Simulation summary

crystal  case  functional  remark  average energy of the majority-spin V d states in the valence band relative to the VB edge [eV]  bottom of the majority-spin V d level in the valence band (above the valence band edge) [eV]  vanadium d band top in the valence band, majority spin, above the valence band edge [eV]  occupation of the V d state in the valence band, majority-spin channel [%]  share on V of the majority-spin V d level in the valence band [%]
SiGe (F-43m) with V replacing 3.12% of the Ge atoms (7.3×10²⁰ cm⁻³)  atomically ordered alloy, neutral dopants on a regular lattice, r2SCAN cell of the dopant-free crystal, SOC off  HSE06 on r2SCAN geometries  not checked against measurements  -1.03  -1.03  -1.03  100  34
SiGe (F-43m) with a substitutional vanadium concentration of 1.5×10²¹ cm⁻³ (6.25% of the silicon sublattice)  atomically ordered alloy, neutral dopants on a regular lattice, r2SCAN cell of the dopant-free crystal, SOC off  TASK on r2SCAN geometries  not checked against measurements  -0.70  -1.75  -0.20  99  57